First-principles data

crystal & system & method & remark & result \\
\hline
amorphous In-Ga oxide (In:Ga = 2:1) & O atom (bonded to 4 In; 3.47 Å from the defect) at an O vacancy holding one H (charge +1; as H on metal; the missing O was bonded to 2 In and 1 Ga; nearest metals In at 1.9 Å, In at 2.1 Å, Ga at 2.6 Å, Ga at 3.1 Å and Ga at 3.3 Å) & r2SCAN meta-GGA & not checked against measurements; a learned potential made the glass; without the cell's charged background, about 0.2 eV higher per unit of positive charge; with the core hole its sign may differ & ΔE$_B$(O 1s, initial state) with respect to the pristine-film O average 0.02 eV; O 1s binding energy shift without final-state effects, relative to the same atom in the absence of the defect -0.02 eV \\
gaseous GeH2Br⁺ & singlet, cation of: bromogermyl radical & ωB97X-D3(BJ) & - & Hirshfeld charge on Ge 0.73 e; Hirshfeld partial charge on each hydrogen atom 0.05 e; Hirshfeld charge on Br 0.17 e \\
monolayer MoS2, after replacing 0.7 S per nm² by O & 1.40 nm² cell & HSE06//r²SCAN+rVV10 & - & ΔV$_{vac}$ relative to the unmodified surface, referenced to the bulk-like potential in the slab interior 0.08 eV \\
the gas-phase dissociative electron attachment e⁻ + TaOCl3 → TaOCl2 + Cl⁻ & - & PBE0-D3(BJ)//ωB97X-D3(BJ) & not checked against measurements & thermodynamic threshold energy at 0 K 1.33 eV \\
In-deficient site (V_In) with added H close to the a-Al$_2$O$_3$/a-In$_3$GaZn$_2$O$_8$ interface & 2.3 Å into the a-In$_3$GaZn$_2$O$_8$ from interface 1 & r2SCAN meta-GGA & one site in one model; a metastable level in HSE06; the glass itself may hold the carrier; the defect moves or rebonds away from this site; includes a wider rearrangement of the stack; the same calculation in HSE06 missed its lab check & E(-1/-2) − E$_V$, with E$_V$ of amorphous In$_3$GaZn$_2$O$_8$ 0.38 eV \\
amorphous Ga2O3 & Ga atom (bonded to 4 O; 3.43 Å from the defect) (the lower in coupling of 2 such) at an O vacancy holding one H (charge -1; as H on metal; the missing O was bonded to 4 Ga; nearest metals Ga at 1.2 Å, Ga at 1.5 Å, Ga at 3.2 Å, Ga at 3.4 Å and Ga at 3.4 Å) & HSE06 on r²SCAN geometries & such values missed their lab check; a learned potential made the glass; metals trap two of the electrons, and in HSE06 such forms are almost never as stable as charge +1 & ⁷¹Ga quadrupole coupling C_Q (eQV_zz/h) -26.7 MHz \\
the reaction MeCpH* → (MeCp)* + H* on Rh(211) & MeCpH: 1-methylcyclopentadiene & rev-vdW-DF2 & - & C-H separation at the saddle point for the dissociating bond 1.55 Å; magnitude of the imaginary frequency at the transition state in the rigid-slab approximation 815 cm⁻¹; net atomic Bader charges summed over the adsorbate in the transition state -0.09 e; zero-point vibrational energy correction to the forward reaction barrier -0.14 eV \\
non-crystalline Si$_3$N$_4$ with surface concentrations [NH$_2$] = 4.3 nm⁻² and [NH] = 4.3 nm⁻² & etch step (*N)3Si(NH2) + HF(g) → (*N)2SiF(NH2) + *NH (HF breaking the Si-N back bond), Si site, reactant r(Si-N) = 1.73, 1.73, 1.79, 1.79 Å, rupture of the 1.79 Å bond, A$_{cell}$ = 1.16 nm² & r²SCAN+rVV10 & its edge-sharing tetrahedra may be unusually reactive; one patch of a glass that a learned potential made; one site of one small amorphous model; the surface is metastable, as it has a lower form & Δμ$_z$ per cell (surface with adsorbed products − initial surface, z pointing out of the surface) 0.05 e Å \\
rhombohedral GeTe & Ti interstitial defect (Ti$_{\mathrm{i}}$) & r²SCAN+rVV10 & - & nearest-neighbour Ti–Te distance, charge state +4 2.63 Å; nearest-neighbour Ti–Te distance, charge state +3 2.68 Å \\
clean Ir(111) & C atom (bonded to 3 H and Ga; C-Ga 2.00 Å) of intact adsorbed GaMe3, at a coverage of 0.98/nm² & r²SCAN ΔSCF on r²SCAN+rVV10 geometries & its lab check passed, but had no case like this; at best metastable, as a reacted form is lower & binding energy of the C 1s photoemission line (zero at the Fermi level, calibrated using one measured line) 283.15 eV \\
the reaction IrCl3* + H* → IrCl2* + HCl* on Si-terminated IrSi(011) (axes b < a < c) & - & rev-vdW-DF2 & this method puts whole depositions too far uphill; a bond is so stretched that an adsorbate may be little more than its pieces & reaction energy relative to isolated adsorbed species, without coadsorbate interactions 0.42 eV \\
ferroelectric orthorhombic (Pca2_1) ZrO$_2$ (001) film sandwiched between short-circuited NiO$_2$-terminated LaNiO$_3$(001) electrodes & 8 cation planes thick, cubic perovskite LaNiO3 strained to fit the film, abrupt single-domain model, polarization counted from cubic fluorite & PBEsol on r²SCAN+rVV10 geometries & the same calculation in r2SCAN+rVV10 missed its lab check; the electrode is strained by up to 5.7%; an electrode reconstructed; carriers spilled into the film in r2SCAN+rVV10, so barriers and fields reflect a pinned band edge, not the interface; includes any change in the interface's bonding & Δφ$_{Bn}$ on switching P from pointing toward the electrode to pointing away from it 0.24 eV \\
elementary step AlH$_2$F* + * → AlHF* + H* on W(110) & - & harmonic transition-state theory on rev-vdW-DF2 & this method missed its lab check on barriers; no saddle, as the path falls straight to the products & log₁₀ of the forward rate constant k$_f$ (s⁻¹) at 200 °C 13.0; log₁₀ of the forward rate constant k$_f$ (s⁻¹) at 300 °C 13.1; log₁₀ of the forward rate constant k$_f$ (s⁻¹) at 400 °C 13.1; lg(k$_{rev}$/s⁻¹) at 300 °C, site-normalised, unit coverages 11.6; log10 of the reaction probability per incident gas molecule at 300 °C 0.0 \\
PCl$_3$ adsorbed on the amorphous SiO$_2$ surface carrying 4.1 OH per square nanometre & associative (non-dissociative) adsorption at 0.69 nm⁻² & ωB97M-V//r²SCAN+rVV10 & the same calculation in r2SCAN+rVV10 missed its lab check; one small patch, and a learned potential made the glass; the surface is metastable, as it has a lower form & adsorption energy (negative if bound) -0.67 eV \\
O at the (10-12)[1-210] symmetric tilt grain boundary in hcp Ti & one solute atom per 0.81 nm² & r2SCAN meta-GGA & not checked against measurements; the host has moments that may be an artifact & free surface segregation energy of an interstitial solute relative to bulk Ti, solute left in place on cleaving (< 0 when bound) 0.37 eV \\
amorphous 2:1:2 indium-gallium-zinc oxide & O atom (bonded to 3 In and 1 Zn; 2.88 Å from the defect) at an O vacancy holding two H (charge +2; as one H on metal and a hydroxyl; the missing O was bonded to 2 In, 1 Ga and 1 Zn; nearest metals Zn at 1.9 Å, In at 2.2 Å, Ga at 2.4 Å, In at 2.6 Å and Zn at 3.2 Å) & HSE06 on r²SCAN geometries & such values missed their lab check; a learned potential made the glass & ¹⁷O quadrupolar coupling constant C_Q 3.35 MHz \\